DFT results

Crystal; Case; Method; Remark; Initial state (IS) energy with the noninteracting neutral dangling bond, H2 gas molecule and Ge valence-band-edge hole as the reference [eV]
Ge DB with Ge_2O backbonding near the SiO2/Ge(001) interface; 0.6 Å into the Ge from interface 1, total charge +1, reaction: Ge-H + H in a bond of the channel → bare Ge + H2; HISS; "one path at one site in one model; an end point may not be fully relaxed; not checked against measurements"; -0.22
germanium dangling bond back-bonded to three germanium atoms near the interface of GeO2 with Ge(001); 0.9 Å into the Ge from interface 1, total charge +1, reaction: Ge-H + H in a bond of the channel → bare Ge + H2; HISS; "one path at one site in one model; an end point may not be fully relaxed; the reactants have a lower arrangement; not checked against measurements"; 0.06